First-principles data

* GaF3(01-12) slab at its fivefold-coordinated site, reaction Ga(NH2)3* → Ga vacancy + Ga(NH2)3(g) at a top Ga atom (originally bonded to 5 F), 2.01 nm² cell: r²SCAN+rVV10 (remark: not checked against measurements) energy to desorb the etch product 6.13 eV
* Pt2Al3 (P-3m1), free-standing 0.76 nm diameter [2-1-10] nanowire, 12 atoms per repeat, as Al7Pt5: PBEsol + non-self-consistent spin-orbit coupling on rescaled r²SCAN geometries g(E_F), electronic density of states per atom at the Fermi level 0.434 states/(eV atom)
* elementary step SiH4* + I* → SiH3* + HI* on HfSi(210) with Si termination (b < c < a setting): optB88-vdW//rev-vdW-DF2 (remark: not checked against measurements) Δ_rE for separately adsorbed species 1.38 eV
* amorphous In-Zn oxide (In:Zn = 2:1), O atom (bonded to 3 In and 1 Zn; 3.11 Å from the defect) at interstitial H (charge -1; as H on metal; nearest metals Zn at 1.6 Å, Zn at 2.4 Å, In at 2.7 Å, In at 3.3 Å and In at 3.4 Å): LAK on r²SCAN geometries (remark: such values missed their lab check; a learned potential made the glass; usually not the lowest form at this charge) ¹⁷O NMR quadrupolar coupling parameter C_Q 2.61 MHz
* BiSbTe3 (#10), Y_Sb center, an ordered alloy: r²SCAN+rVV10 with HSE06 band edges (remark: this method missed its lab check) stable dopant charge state q (the only one) 0.00 e
* amorphous InGaZnO_x (In/Ga/Zn molar ratio 1/4/1), O atom (bonded to 1 In and 2 Ga; 3.70 Å from the defect) at an O vacancy (charge 0; the missing O was bonded to 3 Ga; nearest metals Ga at 1.5 Å, Ga at 1.7 Å, Ga at 2.5 Å, Ga at 3.3 Å and Ga at 3.5 Å): r2SCAN (remark: such values missed their lab check; a learned potential made the glass) ¹⁷O NMR quadrupolar coupling parameter C_Q 4.84 MHz, quadrupolar asymmetry 0.62
* silylated SiO2 (α-cristobalite, (101) face) with 2.4 –OSi(CH₃)₃ and 2.4 residual OH per nm², C atom (in a molecule with no bond to the surface; bonded to 2 H, C and Si) of intact adsorbed Si(nPr)(OMe)3, coverage 0.61 per nm²: HSE06 ΔSCF on r²SCAN+rVV10 geometries (remark: not checked against measurements; one of several forms of this termination) core-level C 1s binding-energy shift (relative to C bonded to 2 H, C and Si in gaseous Si(nPr)(OMe)3) -0.31 eV
* amorphous gallium zinc oxide (Ga:Zn = 1:2 in atomic ratio) with interstitial fluorine, at a site where it rests at charge -1 as a fluoride ion, with F bonded to Zn at 2.04 Å, Zn at 2.11 Å, Zn at 2.14 Å, Fermi level at the conduction band minimum, against ½F2: HSE06 (remark: a learned potential made the glass; not checked against measurements; one site in one model) formation energy in charge state -1 -3.55 eV